First-principles data

Task: estimate the RPBE//r2SCAN+rVV10 result for the reaction Hf(acnac)2* + F* + Hacnac(g) → Hf(acnac)3* + HF(g) (acnac = 4-iminopent-2-en-2-olate) at a top Hf atom (originally bonded to 6 F) on HfF₄(100) surface (1.52 nm² surface cell) (remark: not checked against measurements; a state may be metastable).
Answer: reaction energy of the ligand's uptake 2.42 eV

Task: estimate the r2SCAN+rVV10 result for the reaction Hf* + F* + CH3SH(g) → Hf(SCH3)* + HF(g) at a top Hf atom (originally bonded to 6 F; already out on the surface, 6.3 Å from its lattice site) on m-HfO₂(-111) fluorinated to 18.3 F per nm² (1.31 nm² cell of a rebuilt version of the surface) (remark: not checked against measurements; the surface has many rebuilt forms, and lower ones may exist; the surface is metastable, as it has a lower form).
Answer: reaction energy of the ligand's uptake 0.83 eV

Task: estimate the r2SCAN+rVV10 result for the reaction Sn(SCH3)3* + F* + CH3SH(g) → Sn(SCH3)4* + HF(g) at a top Sn atom (originally bonded to 6 F) on SnF₄(001) surface (1.65 nm² surface cell) (remark: not checked against measurements; a state may be metastable).
Answer: reaction energy of the ligand's uptake 0.05 eV

Q: What does ωB97M-V//r2SCAN+rVV10 give for the reaction Ga* + F* + HI(g) → GaI* + HF(g) at the added Ga atom (originally bonded to 6 F) on GaF3(01-12) with one added GaF3 unit (2.01 nm² cell) (remark: not checked against measurements)?
A: The reaction energy of the ligand's uptake is -0.54 eV.

Q: What does ωB97M-V//r2SCAN+rVV10 give for the reaction AlCl3* + NMe3(g) → AlCl3(NMe3)* at a top Al atom (originally bonded to 3 O) on Al₂O₃(0001) (α phase, bare surface) (1.37 nm² surface cell) (remark: not checked against measurements; a state may be metastable)?
A: The reaction energy of the ligand's uptake is 1.25 eV.

Task: estimate the HSE06-D3(BJ)//r2SCAN+rVV10 result for the reaction Al* + TMEDA(g) → Al(TMEDA)* (TMEDA = tetramethylethylenediamine) at a top Al atom (originally bonded to 5 F) on α-AlF3(11-20) (1.39 nm² cell) (remark: not checked against measurements).
Answer: reaction energy of the ligand's uptake -2.89 eV

Q: What does r2SCAN+rVV10 give for the reaction ZrI2* + F* + HI(g) → ZrI3* + HF(g) at a top Zr atom (originally bonded to 6 F) on amorphous-state ZrF₄ (1.39 nm² surface cell) (remark: not checked against measurements; one site of one small amorphous model)?
A: The reaction energy of the ligand's uptake is 0.77 eV.